First-principles data

Al (space group Fm-3m), jump of one solute Zn atom into a neighboring Al vacancy, 2.83 Å jump with fractional vector 0, 0.5, 0.5 / RPBE (remark: not checked against measurements) / forward hop barrier: 0.32 eV
Mo3Al intermetallic (space group Pm-3n, no. 223), vacancy-mediated Mo self-diffusion jump, d = 3.03 Å, Δ(x, y, z) = (-0.25, 0.5, -0.25) in fractional coordinates / RPBE (remark: not checked against measurements) / forward hop barrier: 3.22 eV
yttrium silicide YSi (space group Cmcm, no. 63), vacancy-mediated Si self-diffusion jump, d = 3.84 Å, Δ(x, y, z) = (0, 0, -1) in fractional coordinates / RPBE (remark: not checked against measurements; not relaxed in its magnetic state) / forward hop barrier: 3.03 eV
Au (space group Fm-3m, no. 225), exchange of a solute Cr atom with a neighboring Au vacancy, d = 2.92 Å, Δ(x, y, z) = (0, 0.5, 0.5) in fractional coordinates / RPBE (remark: not checked against measurements) / forward hop barrier: 0.67 eV
Ru (space group P6_3/mmc, no. 194), exchange of a solute Ta atom with a neighboring Ru vacancy, d = 2.64 Å, Δ(x, y, z) = (0.33, 0.67, 0.5) in fractional coordinates / RPBE (remark: not checked against measurements) / forward hop barrier: 1.11 eV
Ta (space group Im-3m, no. 229), exchange of a solute Ga atom with a neighboring Ta vacancy, d = 2.86 Å, Δ(x, y, z) = (0.5, 0.5, 0.5) in fractional coordinates / DFT-r2SCAN (remark: not checked against measurements) / forward hop barrier: 0.59 eV
W (space group Im-3m, no. 229), exchange of a solute Cr atom with a neighboring W vacancy, d = 2.74 Å, Δ(x, y, z) = (0.5, 0.5, 0.5) in fractional coordinates / DFT-PBEsol (remark: not checked against measurements) / forward hop barrier: 1.50 eV
Nb (space group Im-3m, no. 229), exchange of a solute Al atom with a neighboring Nb vacancy, d = 2.86 Å, Δ(x, y, z) = (0.5, 0.5, 0.5) in fractional coordinates / DFT-PBEsol (remark: not checked against measurements) / forward hop barrier: 0.78 eV